Simulation summary

compound	space group	case	method	remark	surface energy [J/m2]
orthorhombic InScY2N4(110) slab	Pmm2	d_slab = 8.4 Å	MACE-MPA-0 (machine-learned potential)	-	1.9
monoclinic HfCu2S3(100) slab	P21/m	d_slab = 12.1 Å	HSE12s+SOC	doubtful: it includes the strain energy of another functional's geometry	0.3
RbNaHg2Br6	R-3	(11-20) surface, 7.1 Å film	HSE12s+SOC	doubtful: it includes the strain energy of another functional's geometry	0.0
NiSb2	Pa-3	(001) surface, 12.4 Å film	HSE12s	doubtful: it includes the strain energy of another functional's geometry	0.6
Mo2N3	Cm	(010) surface, 4.3 Å film	r²SCAN	-	2.5
hexagonal Sn2Ga3CoLa3(10-10) slab	P-62m	d_slab = 6.4 Å	r²SCAN	-	0.8
rhombohedral NiGeO3(11-20) slab	R-3	d_slab = 7.4 Å	GGA-PBEsol	-	1.5
hexagonal Ag3Pt2Sc3(10-10) slab	P-62m	d_slab = 6.3 Å	r²SCAN	-	1.8
YAlN2	Pna21	(010) surface, 3.5 Å film	r2SCAN+D3(BJ)-ATM	-	1.5
hexagonal Cu2CaGe(10-10) slab	P63/mmc	d_slab = 7.1 Å	DFT-LDA	doubtful: it includes the strain energy of another functional's geometry	1.4
orthorhombic CdNaAs(001) slab	Pnma	d_slab = 4.0 Å	PET-MAD-S 1.6 (machine-learned potential)	-	0.4
GdFeO3-type TiLaO3(100) slab	-	d_slab = 5.6 Å	r2SCAN+D3(BJ)-ATM	-	1.4